AlMe2Cl adsorbed on Si(100)-(2×1), with one OH and one H on each dimer, and every OH on the same side of the row, coverage 0.85 per nm², intact / rev-vdW-DF2//r2SCAN+rVV10 (remark: not checked against measurements; counts from the monomer, though the vapour can be largely dimers) / adsorption energy (negative if bound) -1.49 eV
H2 adsorbed on an amorphous Si3N4 surface carrying 4.3 NH2 and 4.3 NH groups per nm², molecular adsorption, coverage 0.86 nm⁻² / ωB97M-V//r2SCAN+rVV10 (remark: not checked against measurements; one small patch, and a learned potential made the glass; the surface is metastable, as it has a lower form) / adsorption energy (negative if bound) -0.12 eV
H2 on hydroxylated rutile SnO2(110) (4.7 terminal OH, 4.7 bridging OH per nm²), molecular adsorption, coverage 0.78 nm⁻² / rev-vdW-DF2//r2SCAN+rVV10 (remark: not checked against measurements; depends on the slab's thickness) / adsorption energy (negative if bound) -0.06 eV
benzaldehyde adsorbed on hydroxylated monoclinic HfO2(-111), with 2.3 terminal OH and 2.3 bridging OH per nm², molecular adsorption, coverage 0.76 nm⁻² / r2SCAN+rVV10 (remark: not checked against measurements) / adsorption energy (negative if bound) -1.47 eV
SO2 adsorbate on a clean NiSi(010) substrate, space group Pnma (No. 62, standard setting), b shortest, molecular adsorption, coverage 0.89 nm⁻² / rev-vdW-DF2 (remark: not checked against measurements; may include a relaxation of the slab itself; the thin slab distorts; the surface is metastable, as it has a lower form) / adsorption energy (negative if bound) -3.03 eV
MoO2Cl2 on clean Cu(111), molecular adsorption, coverage 1.14 nm⁻² / RPA@PBEsol//r2SCAN+rVV10 (remark: not checked against measurements; partly dissociated, with a bond stretched by over 18%; at best metastable, as a reacted form is lower in r2SCAN+rVV10) / adsorption energy (negative if bound) -1.09 eV
Ru(dmbd)(CO)3 adsorbed on Ru(0001) precovered with 5.0 O per nm², 1.59 nm² cell, dmbd: 2,3-dimethylbutadiene / rev-vdW-DF2 (remark: this method missed its lab check on clean surfaces) / adsorption energy E_ads (negative = bound) -3.02 eV
NH2 adsorbed on Mo(110)-(2×1)-O with 0.5 ML O in threefold hollows, molecular adsorption, coverage 0.89 nm⁻² / r2SCAN+rVV10 (remark: not checked against measurements) / adsorption energy (negative if bound) -3.53 eV
thiophene adsorbed on α-cristobalite SiO2(101) with 2.4 OSiMe3 and 2.4 OH per nm², molecular adsorption, coverage 0.61 nm⁻² / ωB97M-V//r2SCAN+rVV10 (remark: not checked against measurements; one of several forms of this termination) / adsorption energy (negative if bound) -0.57 eV
atomic O adsorbed on GaN(0001), with three Cl for every four top Ga atoms, surface concentration 0.95E14 cm-2 / rev-vdW-DF2//r2SCAN+rVV10 (remark: not checked against measurements; the slab has an unscreened polarization field; a bond of the surface opens) / adsorption energy (negative if bound) -2.81 eV / adsorption energy using one-half the total energy of free O2 as the zero 0.27 eV
ZnMe2 adsorbed on bare bixbyite In2O3(111), coverage 0.56 per nm², intact / HSE06-D3//r2SCAN+rVV10 (remark: not checked against measurements; at best metastable, as a reacted form is lower in r2SCAN+rVV10) / adsorption energy (negative if bound) -1.15 eV
CH3NCCH2 adsorbed on the Si-terminated CoSi2(111) surface / r2SCAN+rVV10//rev-vdW-DF2 (remark: the same calculation in rev-vdW-DF2 missed its lab check) / adsorption energy E_ads (negative = bound) -2.75 eV / formation energy relative to CH4(g), NH3(g) and H2(g) 2.94 eV
PhSH adsorbed on hydroxylated monoclinic ZrO2(-111), with 4.5 bridging OH per nm², coverage 0.75 per nm², intact / r2SCAN+rVV10 (remark: not checked against measurements; at best metastable, as a reacted form is lower in r2SCAN+rVV10) / adsorption energy (negative if bound) -1.11 eV
Si2Cl6 adsorption complex on fully NH-terminated TiN(111), the NH sitting in the following N layer positions, molecular adsorption, coverage 1.08 nm⁻² / r2SCAN+rVV10 (remark: not checked against measurements; an idealized termination) / adsorption energy (negative if bound) -0.53 eV
Rh(acac)3 adsorbed on Si-terminated MnP-type RhSi(011) (axes b < a < c), acac: acetylacetonate / r2SCAN+rVV10//rev-vdW-DF2 (remark: the same calculation in rev-vdW-DF2 missed its lab check) / adsorption energy E_ads (negative = bound) -2.10 eV / formation energy (reference phases: Rh(s), CH4(g), H2O(g), H2(g)) 16.53 eV
Hf(NEtMe)4 adsorbed on hydroxylated α-Al2O3(0001), with 15.3 bridging OH per nm², molecular adsorption, coverage 0.73 nm⁻² / rev-vdW-DF2//r2SCAN+rVV10 (remark: not checked against measurements) / adsorption energy (negative if bound) -0.92 eV
MoO2Br adsorbed on the Mo/N-terminated (001) surface of β-Mo2N / RPBE//rev-vdW-DF2 (remark: the same calculation in rev-vdW-DF2 missed its lab check) / adsorption energy E_ads (negative = bound) -3.89 eV / formation energy (reference phases: Mo(s), HBr(g), H2O(g), H2(g)) -2.66 eV
HF adsorption on Ge(100)-2×1 with a single Cl on each atom of every dimer, molecular adsorption, coverage 0.78 nm⁻² / RPBE-D3//r2SCAN+rVV10 (remark: not checked against measurements) / adsorption energy (negative if bound) -0.23 eV
SiCl4 adsorbed on AlN(0001), with three F for every four top Al atoms, coverage 1.00 per nm², intact / rev-vdW-DF2//r2SCAN+rVV10 (remark: not checked against measurements; the slab has an unscreened polarization field; at best metastable, as a reacted form is lower in r2SCAN+rVV10; a bond of the surface opens) / adsorption energy (negative if bound) -1.03 eV
NiI2 adsorbed on the Si-terminated NiSi2(111) surface / RPBE//rev-vdW-DF2 (remark: the same calculation in rev-vdW-DF2 missed its lab check) / adsorption energy E_ads (negative = bound) -2.40 eV / E_f [reference phases: Ni(s), HI(g), H2(g)] -2.00 eV
TiBr4 adsorbed on bare Co(0001), coverage 1.19 per nm², intact / rev-vdW-DF2 (remark: the same calculation in r2SCAN+rVV10 missed its lab check) / adsorption energy (negative if bound) -3.06 eV
atomic H adsorbed on bare tetragonal SrTiO3(001), SrO-ended, surface concentration 0.83E14 cm-2 / rev-vdW-DF2//r2SCAN+rVV10 (remark: not checked against measurements; a self-trapped state could be lower; the gap nearly closes, so it's sensitive to the cell and method; the real surface's reconstruction is left out; a bond of the surface opens) / adsorption energy (negative if bound) -2.36 eV / adsorption energy using one-half the total energy of free H2 as the zero 0.07 eV
atomic N adsorbed on Si0.5Ge0.5(100), with OH on each dimer's Si and H on its Ge, on alternate sides of the row, surface concentration 0.82E14 cm-2 / r2SCAN+rVV10 (remark: not checked against measurements; the gap nearly closes, so it's sensitive to the cell and method; one random arrangement of the alloy; a bond of the surface opens) / adsorption energy (negative if bound) -4.60 eV / adsorption energy using one-half the total energy of free N2 as the zero 0.19 eV
adsorbed AlClF2 on Al/Ir-terminated IrAl(110) / rev-vdW-DF2 (remark: this method missed its lab check) / adsorption energy E_ads (negative = bound) -2.21 eV / formation energy (reference phases: Al(s), HCl(g), HF(g), H2(g)) -5.69 eV
SiF4 on Ir(211) / rev-vdW-DF2 (remark: this method missed its lab check) / adsorption energy E_ads (negative = bound) -0.24 eV / formation energy relative to HF(g), SiH4(g) and H2(g) -5.39 eV
O2 on the rutile TiO2 (110) surface, bare, molecular adsorption, coverage 0.87 nm⁻² / HSE06-D3//r2SCAN+rVV10 (remark: not checked against measurements; depends on the slab's thickness) / adsorption energy (negative if bound) -0.20 eV
adsorbed Al(CH3)F2 on Al/Co-terminated CoAl(110) / optB88-vdW//rev-vdW-DF2 (remark: the same calculation in rev-vdW-DF2 missed its lab check; some starts fell apart, so it may be short-lived) / adsorption energy E_ads (negative = bound) -1.74 eV / formation energy (reference phases: Al(s), CH4(g), HF(g), H2(g)) -4.09 eV
AlBrI2 adsorbed on the Al-terminated Al3Ta(110) surface / r2SCAN+rVV10//rev-vdW-DF2 (remark: the same calculation in rev-vdW-DF2 missed its lab check) / adsorption energy E_ads (negative = bound) -2.70 eV / formation energy (reference phases: Al(s), HBr(g), HI(g), H2(g)) -5.63 eV
GaEt3 adsorbed on 4H-SiC(0001), with one OH on each top Si atom, molecular adsorption, coverage 1.02 nm⁻² / r2SCAN+rVV10 (remark: not checked against measurements; an idealized termination) / adsorption energy (negative if bound) -0.75 eV
C6H6 on CsCl-type RuSi(110) terminated by both Ru and Si / r2SCAN+rVV10//rev-vdW-DF2 (remark: the same calculation in rev-vdW-DF2 missed its lab check) / adsorption energy E_ads (negative = bound) -0.82 eV / formation energy w.r.t. CH4(g) + H2(g) 6.44 eV
EtI adsorbed on bare W(110), molecular adsorption, coverage 0.88 nm⁻² / rev-vdW-DF2 (remark: the same calculation in r2SCAN+rVV10 missed its lab check; at best metastable, as a reacted form is lower in r2SCAN+rVV10) / adsorption energy (negative if bound) -1.35 eV
MoF6 on θ-TaN(0001), clean Ta-terminated slab, molecular adsorption, coverage 1.12 nm⁻² / vdW-DF2 (remark: the same calculation in r2SCAN+rVV10 missed its lab check; partly dissociated, with a bond stretched by over 18%; the surface is metastable, as it has a lower form; at best metastable, as a reacted form is lower in r2SCAN+rVV10) / adsorption energy (negative if bound) -3.71 eV